First-principles data

Crystal & System & Method & Remark & Result \\
\hline
T-phase (P42/nmc) HfO2 (110) film with 6 layers of metal ions and vacuum on both sides & indexed on a 3.6 × 3.6 × 5.2 Å cell, bare, held to its symmetry & r2SCAN+rVV10 & not checked against measurements; keeps its phase only while its symmetry is held & mean cation Bader charge in cation layer 1 (counted from the surface, mean of both faces) 2.59 e; mean cation Bader charge in cation layer 2 (counted from the surface, mean of both faces) 2.67 e; mean cation Bader charge in cation layer 3 (counted from the surface, mean of both faces) 2.66 e \\
vacuum-separated ZrO2 (-101) slab containing 8 cation layers and constructed from the monoclinic structure (space group P21/c) & with 1 × (O replaced by 2 Cl) on each face per 35 Å² cell & r2SCAN+rVV10 & not checked against measurements & mean cation Bader charge in cation layer 1 (counted from the surface, mean of both faces) 2.60 e; mean cation Bader charge in cation layer 2 (counted from the surface, mean of both faces) 2.68 e; mean cation Bader charge in cation layer 3 (counted from the surface, mean of both faces) 2.67 e; mean cation Bader charge in cation layer 4 (counted from the surface, mean of both faces) 2.67 e \\